Computed values

DFT-r2SCAN predicts that orthorhombic Pt10YSr (space group #47) has a width of the hyperbolic frequency range of 0.00 eV and a mean imaginary dielectric constant ε₂ due to interband transitions at wavelengths of 800 to 2500 nm of 49.
DFT-r2SCAN gives orthorhombic SnIr6Mg5 (space group #65) a width of the hyperbolic frequency range of 0.00 eV and a mean imaginary dielectric constant ε₂ due to interband transitions at wavelengths of 800 to 2500 nm of 9.0.